{"formula": "TiTaFeCo", "sg": "F-43m", "xc": "PBEsol", "lattice constant a [Å]": 5.967, "density [g/cm³]": 10.74, "mean distance to the nearest neighbour [Å]": 2.584, "shortest distance from Ti to its first shell of neighbours [Å]": 2.584, "longest distance from Ti to its first shell of neighbours [Å]": 2.584}
{"formula": "BaAu5Zn", "sg": "I-4m2", "xc": "PBEsol", "volume [Å³/atom]": 20.1}
{"formula": "MnFe11Pt2Pd2", "sg": "Amm2", "case": "-0.8% biaxial strain in the (100) plane", "xc": "PBEsol", "longest distance from Pd to its first shell of neighbours [Å]": 2.665, "strain normal to the (100) plane [%]": 1.052}
{"formula": "Fe5Co6In", "sg": "Immm", "case": "+0.8% biaxial strain in the (001) plane", "xc": "PBEsol", "longest distance from Fe to its first shell of neighbours [Å]": 2.899, "strain normal to the (001) plane [%]": -0.601}